Calculated properties

Q: What does r²SCAN on HSE06 geometries give for a pair made of a missing Al atom and a S dopant on a N site in AlN (charge -1, spin 1/2, about C1 symmetry, nucleus: Al with 3 N at 1.86 to 1.88 Å and 1 S at 2.23 Å, 5.16 Å from the atom with the most spin) (remark: rough, as it's sensitive to the k-mesh; the isotropic part lacks core polarization)?
A: The isotropic component of the aluminum-27 hyperfine interaction is 4.52 MHz and the b(²⁷Al) = (A_∥ − A_iso)/2 is 1.66 MHz.

Q: What does PBEsol on HSE06 geometries give for a pair made of a missing O atom and a Hf dopant on an Al site in alpha-Al2O3 (charge 0, spin 1/2, about C1 symmetry, nucleus: Al with 5 O at 1.85 to 2.00 Å, 3.15 Å from the atom with the most spin) (remark: the isotropic part lacks core polarization)?
A: The isotropic component of the aluminum-27 hyperfine interaction is -35.5 MHz and the b(²⁷Al) = (A_∥ − A_iso)/2 is -1.29 MHz.